Calculated properties

At the a learned potential, at 300 K with vibrations, on a structure that the potential relaxed and DFT didn't level, D022 titanium trialuminide shows a finite-temperature volume V at room temperature (MLIP, vibrations included) of 15.92 Å³/atom.